DFT results

formula; system; functional; remark; result
TiN(111), with a full layer of F in the places of the next N; reaction F* + HfCp(NMe2)3 → NMe2* + Hf(C5H5)F(NMe2)2 (HfCp(NMe2)3 = (cyclopentadienyl)tris(dimethylamido)hafnium), 0.93 nm² cell; rev-vdW-DF2//r²SCAN+rVV10; not checked against measurements; "reaction energy (from the separated reactants to the adsorbed products) 0.01 eV; reaction energy (from the separated reactants to the separated products) 0.58 eV; desorption energy of the gaseous product 0.57 eV"
amorphous Si2N2O (1.7 NH2/nm², 3.4 OH/nm², 3.4 NH/nm²); reaction O-H* + Hf(OtBu)4 → O-Hf(OtBu)3* + tBuOH (Hf(OtBu)4 = tetrakis(tert-butoxo)hafnium), 1.18 nm² cell; r²SCAN+rVV10; "not checked against measurements; its edge-sharing tetrahedra may be unusually reactive; one patch of a glass that a learned potential made; the slab has a lower form"; "reaction energy (from the separated reactants to the adsorbed products) -1.26 eV; reaction energy (from the separated reactants to the separated products) -0.97 eV; reaction energy (from the separated reactants to the separated products, with the surface annealed) -1.10 eV; desorption energy of the gaseous product 0.29 eV"
disordered RuO2 layer on Ru(0001), with 3.8 OH per nm² (a model of ruthenium's native oxide); "reaction Mo(NMe2)4 → C8H23MoN4* + H* (by C-H scission; Mo(NMe2)4 = tetrakis(dimethylamido)molybdenum), 1.57 nm² cell"; r²SCAN+rVV10; "not checked against measurements; a structure isn't fully relaxed; one patch of a glass that a learned potential made"; reaction energy (from the separated reactants to the adsorbed products, with the surface annealed) -3.46 eV
bare Ge(100), with buckled dimers (p(2×2)); reaction Ge2H6 → GeH3* + GeH3*, 1.28 nm² cell; rev-vdW-DF2//r²SCAN+rVV10; not checked against measurements; reaction energy (from the separated reactants to the adsorbed products) -1.62 eV
bare noncrystalline HfO2; "reaction [C6H5N]H* + HfCl4 → [C6H5N]HfCl3* + HCl at a full inhibitor layer of aniline (bound by aniline → C6H6N* + H*; 1.7 per nm²), less one molecule per cell,, 1.19 nm² cell"; r²SCAN+rVV10; "not checked against measurements; one patch of a glass that a learned potential made; the reference layer relaxed to a lower form"; reaction energy (from the separated reactants to the separated products) -1.30 eV
bare NiAl(110); reaction HfCp(NMe2)3 → Hf(C5H5)(NMe2)2* + NMe2* (HfCp(NMe2)3 = (cyclopentadienyl)tris(dimethylamido)hafnium), 0.92 nm² cell; rev-vdW-DF2//r²SCAN+rVV10; not checked against measurements; reaction energy (from the separated reactants to the adsorbed products) -0.88 eV
hydroxylated hexagonal La2O3(0001), with 10.0 OH per nm²; reaction O-H* + Ru(tmm)(CO)3 → O-Ru(CO)3(tmm·H)* (Ru(tmm)(CO)3 = tricarbonyl(trimethylenemethane)ruthenium), 1.20 nm² cell; rev-vdW-DF2//r²SCAN+rVV10; "not checked against measurements; the slab has a lower form; the surface has many forms, and lower ones may exist"; reaction energy (from the separated reactants to the adsorbed products) -0.13 eV
Ru(EtCp)(dmpd)-exposed amorphous Ta2O5 (4.7 OH·nm⁻²) carrying O-Ru(EtCp)* from reaction with O-H*, with Hdmpd released; reaction Ru(EtCp)* + H2 → RuH* + EtCpH, 1.27 nm² cell; HSE06-D3(BJ)//r²SCAN+rVV10; "not checked against measurements; a structure isn't fully relaxed; one patch of a glass that a learned potential made; the precursor's own reaction is doubtful; the slab has a lower form"; reaction energy (from the separated reactants to the separated products) 3.98 eV
bare Ru(0001); "reaction [C6H6O3P]* + Ru(tmm)(CO)3 → [C6H6O3P]Ru(tmm)(CO)2* + CO (Ru(tmm)(CO)3 = tricarbonyl(trimethylenemethane)ruthenium) at a full inhibitor layer of phenylphosphonic acid (bound by PhPO3H2 → PC6H6O3* + ½ H2; 1.9 per nm²), 1.57 nm² cell"; rev-vdW-DF2//r²SCAN+rVV10; not checked against measurements; "reaction energy (from the separated reactants to the adsorbed products) 0.70 eV; reaction energy (from the separated reactants to the separated products) 1.07 eV"
clean c-TaN(100), distorted; "reaction HfCpCl3 → C5H4Cl3Hf* + H* (by C-H scission, on the surface's metal atoms; HfCpCl3 = trichloro(cyclopentadienyl)hafnium), 1.54 nm² cell"; r²SCAN+rVV10; "not checked against measurements; a structure isn't fully relaxed; the ideal slab's distortion is peculiar to this cell"; reaction energy (from the separated reactants to the adsorbed products) -4.16 eV
2×1-reconstructed Si(100) with both atoms of each dimer terminated by one Cl apiece; reaction Ru(tmm)(CO)3 → Ru(tmm)(CO)2* + CO (Ru(tmm)(CO)3 = tricarbonyl(trimethylenemethane)ruthenium), 1.18 nm² cell; HSE06-D3(BJ)//r²SCAN+rVV10 with a ωB97M-V cluster correction; not checked against measurements; "reaction energy (from the separated reactants to the adsorbed products) 0.88 eV; reaction energy (from the separated reactants to the separated products) 1.02 eV; desorption energy of the gaseous product 0.15 eV"
amorphous MoO3 with 4.1 OH/nm² (model of the native oxide on Mo); "reaction MoCl5 → MoCl4* + Cl* at a full inhibitor layer of (dimethylamino)trimethylsilane (bound by SiMe3(NMe2) + H* → SiC3H9* + C2H7N; 2.7 per nm²), 1.46 nm² cell"; rev-vdW-DF2//r²SCAN+rVV10; "not checked against measurements; a product has no bond to the surface, and might desorb; an electron may have moved between the precursor and the surface; its electronic state is in doubt; may be too low, as electrons probably enter the slab's coarsely sampled conduction band; one patch of a glass that a learned potential made"; reaction energy (from the separated reactants to the adsorbed products) -0.81 eV
2×1 reconstruction of the Si0.5Ge0.5 (100) surface terminated with one chlorine per dimerized atom; reaction Cl* + SiH3Cl → H* + SiH2Cl2, 1.22 nm² cell; ωB97M-V//r²SCAN+rVV10; "not checked against measurements; one random arrangement of the alloy"; "reaction energy (from the separated reactants to the adsorbed products) -0.29 eV; reaction energy (from the separated reactants to the separated products) -0.11 eV; desorption energy of the gaseous product 0.18 eV"
amorphous WO3 with 4.1 OH per nm² (a model of tungsten's native oxide); "reaction C5H13O3Si* + H2O → C5H14O3Si + OH* at a full inhibitor layer of trimethoxy(propyl)silane (bound by Si(nPr)(OMe)3 + H* → SiC5H13O2* + CH4O; 2.0 per nm²), 1.46 nm² cell"; ωB97M-V//r²SCAN+rVV10; "r2SCAN+rVV10 missed its lab check on layers' densities and losses; one patch of a glass that a learned potential made"; "reaction energy (from the separated reactants to the adsorbed products) -0.06 eV; reaction energy (from the separated reactants to the separated products) 1.14 eV; desorption energy of the gaseous product 1.20 eV"
OH-terminated wz-CoO(0001), 5.7 bridge-bonded OH per nm², a model for cobalt's native oxide; "reaction [C6H6N]* + MoO2Cl2 → Cl* + [C6H6N]MoO2Cl at a full inhibitor layer of aniline (bound by aniline + OH* → C6H6N* + H2O; 3.6 per nm²), less one molecule per cell,, 1.40 nm² cell"; r²SCAN+rVV10; "not checked against measurements; other bonds change too"; reaction energy (from the separated reactants to the separated products) -0.29 eV
bare Cu(111); "reaction RuO4 → RuO3* + O* at a full inhibitor layer of 1-octanethiol (bound by OctSH → C8H17S* + ½ H2; 6.1 per nm²), less one molecule per cell,, 1.48 nm² cell"; rev-vdW-DF2//r²SCAN+rVV10; not checked against measurements; reaction energy (from the separated reactants to the adsorbed products) -1.76 eV
W(110), with half a layer of O in threefold hollows (2×1); reaction MoO2Cl2 → MoO2Cl* + Cl*, 1.13 nm² cell; RPBE//r²SCAN+rVV10; "not checked against measurements; a structure isn't fully relaxed; other bonds change too"; reaction energy (from the separated reactants to the adsorbed products, with the surface annealed) -0.59 eV
α-cristobalite SiO2(101) slab terminated with chlorine at 4.9 atoms/nm²; reaction Cl* + Hf(NEtMe)4 → NEtMe* + HfCl(NEtMe)3 (Hf(NEtMe)4 = tetrakis(ethylmethylamido)hafnium), 1.63 nm² cell; rev-vdW-DF2//r²SCAN+rVV10; "not checked against measurements; the gaseous product is hardly bound there"; reaction energy (from the separated reactants to the adsorbed products) -0.22 eV
bare TiSi2 (C54) (001); reaction HfCp(OMe)3 → Hf(OMe)3* + C5H5* (HfCp(OMe)3 = (cyclopentadienyl)trimethoxohafnium), 1.57 nm² cell; RPBE//r²SCAN+rVV10; "not checked against measurements; other bonds change too; the slab has a lower form"; reaction energy (from the separated reactants to the adsorbed products) -0.72 eV
bare WC(0001), ending in W; "reaction [C6H5N]H* + HfCl4 → [C6H5N]HfCl3* + HCl at a full inhibitor layer of aniline (bound by aniline → C6H6N* + ½ H2; 3.4 per nm²), 0.88 nm² cell"; r²SCAN+rVV10; "not checked against measurements; the layer has a lower form"; reaction energy (from the separated reactants to the separated products) 0.78 eV
hydroxylated m-ZrO2(-111) with 4.5 bridging OH/nm²; "reaction Ru(tmm)(CO)3 → Ru(tmm)(CO)2* + CO (Ru(tmm)(CO)3 = tricarbonyl(trimethylenemethane)ruthenium) at a full inhibitor layer of ethanol (bound by EtOH + OH* → C2H5O* + H2O; 4.5 per nm²), 1.33 nm² cell"; ωB97M-V//r²SCAN+rVV10; "not checked against measurements; other bonds change too"; "reaction energy (from the separated reactants to the adsorbed products) 2.15 eV; reaction energy (from the separated reactants to the separated products) 1.37 eV"
pristine Si–Co–Si trilayer-terminated CoSi2(111); "reaction HfCl4 → HfCl3* + Cl* at a full inhibitor layer of (dimethylamino)trimethylsilane (bound by SiMe3(NMe2) → SiC5H14N* + H*; 2.7 per nm²), less one molecule per cell,, 1.10 nm² cell"; rev-vdW-DF2//r²SCAN+rVV10; not checked against measurements; reaction energy (from the separated reactants to the adsorbed products) -0.78 eV
pristine (100) surface of TiC; reaction Hf(NMe2)4 → Hf(NMe2)3* + NMe2* (Hf(NMe2)4 = tetrakis(dimethylamido)hafnium), 1.21 nm² cell; optB88-vdW//r²SCAN+rVV10; not checked against measurements; reaction energy (from the separated reactants to the adsorbed products, with the surface annealed) -2.15 eV
β-Si3N4(0001) with 6.0 Cl and 6.0 NH per nm²; reaction N-H* + RuCp2 → N-Ru(C5H5)* + CpH (RuCp2 = bis(cyclopentadienyl)ruthenium), 1.50 nm² cell; ωB97M-V//r²SCAN+rVV10; not checked against measurements; reaction energy (from the separated reactants to the separated products) 3.10 eV